Simulation summary

formula & symmetry & system & method & remark & result \\
\hline
wurtzite AlN & P63mc & Be on Al's site next to a vacancy of Al & PBE0 & Be_Al–v_Al(-4) may not be converged; Be_Al–v_Al can rearrange into a lower defect & E(−3/−4) - E_VBM 4.15 eV \\
GaInO₄Zn & No. 10 & substitutional lithium impurity at the zinc site complexed with a substitutional lithium impurity at the zinc site, an ordered alloy & HSE06 & the host may rearrange around Li_Zn–Li_Zn(0) & E(0/−1) - E_VBM 0.68 eV; E_CBM - E(0/−1) 2.30 eV \\